## tetragonal BaMgCu [P4/nmm]
HSE12s results
DOS within ~0.2 eV of E_F: 0.672 states/eV per atom

## trigonal Y3NiCd2 [P-3m1]
TM results
DOS within ~0.2 eV of E_F: 0.692 states/eV per atom

## rhombohedral WSiC2 [R3m], +1.6% uniaxial strain along [1-100]
r2SCAN+rVV10 results
DOS within ~0.2 eV of E_F: 0.389 states/eV per atom
mean Fermi speed: 3.484 10⁵ m/s

## tetragonal Ti2Nb2MoNi [P4mm], -3% biaxial strain in the (110) plane
r²SCAN results
DOS within ~0.2 eV of E_F: 0.986 states/eV per atom
E_strain: 15.42 meV per atom
mean in-plane normal stress in the tension-positive convention: -6.040 GPa

## Nb [Cccm]
LDA results
DOS within ~0.2 eV of E_F: 1.068 states/eV per atom

## monoclinic TiMoReS6 [Cm], +3.6% uniaxial strain along [100]
r2SCAN+D3(BJ) results
DOS within ~0.2 eV of E_F: 0.173 states/eV per atom
E_strain: 1.861 meV per atom
uniaxial tensile stress (negative in compression): 0.827 GPa

## cubic Ba2SrScO6 [Fm-3m], at 2 GPa
OFR2 results
DOS within ~0.2 eV of E_F: 1.515 states/eV per atom

## rhombohedral SnSi8C [R3m], -2.4% uniaxial strain along [11-20], other dimensions held
r²SCAN results
DOS within ~0.2 eV of E_F: 0.109 states/eV per atom
E_strain: 5.152 meV per atom
uniaxial tensile stress (negative in compression): -3.783 GPa

## tetragonal Gd3Co2Zn [P4/mmm]
GGA-PBEsol results
remark: doubtful
DOS within ~0.2 eV of E_F: 0.710 states/eV per atom
electron spin polarization in an energy window around E_F: 2.75 %
polycrystalline shear modulus in the Voigt-Reuss-Hill approximation: 32.68 GPa
isotropic Young's modulus in the Voigt–Reuss–Hill (VRH) scheme: 85.94 GPa
elastic stiffness c11: 133.7 GPa
elastic stiffness c12: 50.49 GPa

## Ni3In2Bi [P6/mmm], +0.75% biaxial strain in the (0001) plane
LDA (VWN) results
DOS within ~0.2 eV of E_F: 0.732 states/eV per atom

## LaGaO [P4/nmm]
HSE results
DOS within ~0.2 eV of E_F: 0.407 states/eV per atom

## hexagonal Re2GaC [P6_3/mmc]
HSE12 results
DOS within ~0.2 eV of E_F: 0.388 states/eV per atom

## orthorhombic MoCr2Ge [Ama2], -2% biaxial strain in the (010) plane
vdW-DF2 results
DOS within ~0.2 eV of E_F: 0.692 states/eV per atom

## B2 cobalt monosilicide, +1.6% uniaxial strain along [001]
WC results
DOS within ~0.2 eV of E_F: 0.842 states/eV per atom
mean Fermi speed: 2.613 10⁵ m/s
electron spin polarization in an energy window around E_F: -53.25 %
maximum atom-resolved spin moment: 0.498 μ_B

## orthorhombic RuFeIr4 [Pmmm]
LDA results
DOS within ~0.2 eV of E_F: 1.003 states/eV per atom
electron spin polarization in an energy window around E_F: -1.66 %
maximum atom-resolved spin moment: 1.527 μ_B
element-resolved orbital moment for the most magnetic element: 0.087 μ_B

## cubic tantalum carbide (TaC) [F-43m]
LDA (VWN) results
DOS within ~0.2 eV of E_F: 0.372 states/eV per atom
mean Fermi speed: 6.799 10⁵ m/s

## L12 VPd3, +1.5% uniaxial strain along [001]
BEEF-vdW results
DOS within ~0.2 eV of E_F: 1.294 states/eV per atom
electron spin polarization in an energy window around E_F: 83.89 %
maximum atom-resolved spin moment: 1.527 μ_B
E_strain: 1.450 meV per atom
uniaxial tensile stress (negative in compression): 2.022 GPa

## cubic ScOs2 [Fd-3m], on the lattice of NpOs2
WC results
DOS within ~0.2 eV of E_F: 1.041 states/eV per atom

## tetragonal MnPd3Zn4 [P4/mmm], +2% biaxial strain in the (001) plane
r²SCAN results
DOS within ~0.2 eV of E_F: 0.415 states/eV per atom
electron spin polarization in an energy window around E_F: -26.84 %
maximum atom-resolved spin moment: 3.601 μ_B

## tetragonal MgScTa [I4mm], on the lattice of MgScZr
MS2 results
DOS within ~0.2 eV of E_F: 0.905 states/eV per atom
mean Fermi speed: 2.959 10⁵ m/s

## PdNiSn [P4/nmm]
GGA-PBEsol results
DOS within ~0.2 eV of E_F: 0.260 states/eV per atom

## monoclinic TaW2S4Se2 [Cm], +2.25% shear strain between [100] and [010]
rev-vdW-DF2 results
DOS within ~0.2 eV of E_F: 0.353 states/eV per atom
E_strain: 0.522 meV per atom
shear stress σ_s: 0.393 GPa

## cubic Ba2PtNiS6 [Fm-3m], at 3 GPa
TM results
DOS within ~0.2 eV of E_F: 1.018 states/eV per atom

## tetragonal HfV2N [P4/nmm]
HSE results
DOS within ~0.2 eV of E_F: 0.655 states/eV per atom

## tetragonal SrTeSe2 [P4mm]
HSEsol results
remark: doubtful: the k-mesh, or the interpolation on it, may be too coarse
DOS within ~0.2 eV of E_F: 0.084 states/eV per atom

## tetragonal CdZnSe2 [P4/mmm]
GGA-PBEsol results
DOS within ~0.2 eV of E_F: 0.325 states/eV per atom
mean Fermi speed: 4.141 10⁵ m/s
polycrystalline shear modulus in the Voigt-Reuss-Hill approximation: 32.42 GPa
isotropic Young's modulus in the Voigt–Reuss–Hill (VRH) scheme: 85.13 GPa
elastic stiffness c11: 118.1 GPa
elastic stiffness c12: 59.08 GPa

## monoclinic La4NiPt3Sn2 [Cm]
LDA (VWN) results
DOS within ~0.2 eV of E_F: 0.724 states/eV per atom

## MnCo4Ga3 [Pmmm], +0.8% biaxial strain in the (100) plane
r²SCAN results
remark: doubtful
DOS within ~0.2 eV of E_F: 0.379 states/eV per atom
electron spin polarization in an energy window around E_F: 45.38 %
maximum atom-resolved spin moment: 3.326 μ_B

## tetragonal Rh4Co2In2BC [I4/mmm]
r²SCAN results
DOS within ~0.2 eV of E_F: 0.476 states/eV per atom
electron spin polarization in an energy window around E_F: -17.83 %
maximum atom-resolved spin moment: 1.349 μ_B

## rhombohedral Ag7Cu [R-3m], -1% biaxial strain in the (0001) plane
r²SCAN results
DOS within ~0.2 eV of E_F: 0.256 states/eV per atom
mean in-plane normal stress in the tension-positive convention: -1.905 GPa

## orthorhombic Ta3B4 [Immm], +1.5% shear strain between [100] and [001]
r²SCAN results
DOS within ~0.2 eV of E_F: 0.249 states/eV per atom
E_strain: 1.532 meV per atom
shear stress σ_s: 3.150 GPa

## rhombohedral Ta2W3Mo2 [R-3m]
AM05 results
DOS within ~0.2 eV of E_F: 0.414 states/eV per atom